{"compound": "GeHf2SiTe2", "space_group": "#115", "system": "under biaxial strain of +3% in the (001) plane", "method": "PBEsol", "volume per atom [Å³ per atom]": 20.4}
{"compound": "MoNb3Se8", "space_group": "#25", "system": "under biaxial strain of +1.5% in the (010) plane", "method": "PBE", "remark": "doubtful: it includes the strain energy of another functional's geometry", "strain energy per atom [meV/atom]": 1.053}